compound	symmetry	system	theory	remark	theoretical band gap [eV]
(110) Mo₄TaW₂ surface	I4mm, #107	11.1-Å-thick slab	HSE06 hybrid DFT	-	0.00
(100) AlIn₂Zr surface	I4/mmm, #139	6.2-Å-thick slab	DFT-LDA	-	0.00
pyrite palladium pernitride	Pa-3, #205	-	mBEEF	-	0.00
(001) RhV surface	P2/m, #10	19.5-Å-thick slab	DFT (PBEsol)	-	0.00
(001) InKS surface	Cmcm, #63	15.0-Å-thick slab	HSE06 hybrid DFT	-	1.04
(0001) As₃BaMn₃ surface	P6₃/m, #176	4.1-Å-thick slab	r2SCAN meta-GGA	-	0.27
(110) Co₄FeNi₈ surface	C2/m, #12	9.5-Å-thick slab	DFT-LDA	-	0.00
(11-20) CsLaTe₂ surface	R-3m, #166	7.0-Å-thick slab	r2SCAN meta-GGA	-	1.48
(100) Hg₂MgTe₃ surface	Cmc2₁, #36	13.7-Å-thick slab	HSE06 hybrid DFT	-	1.80
Sb₄Ti	Cmmm, #65	-	r2SCAN meta-GGA	-	0.00
Nb₂W₅	R-3m, #166	-	DFT (PBEsol)	-	0.00
(101) Co₇Mn₃ surface	P4/mmm, #123	4.8-Å-thick slab	HSE06 hybrid DFT	not the ground state	0.00